DFT results

| Formula | Space group | System | Functional | Result |
|---|---|---|---|---|
| Y7LuC3N | R3m | at 1.5 GPa | BEEF-vdW | near-Fermi-level density of states (DOS, window half-width ≈ 0.4 eV) 0.762 states/eV per atom |
| NpSi2 | C2/c | +3% biaxial strain in the (001) plane | PBEsol | near-Fermi-level density of states (DOS, window half-width ≈ 0.4 eV) 1.923 states/eV per atom; avg. in-plane stress (+ = tension) 5.265 GPa |